Simulation summary

Formula & Space group & Functional & Density [g/cm³] & Energy above competing phases [meV/atom] \\
\hline
Zr$_{2}$MnCl$_{6}$ & P$\bar{3}$m1 & r2SCAN+U & 3.63 & 24 \\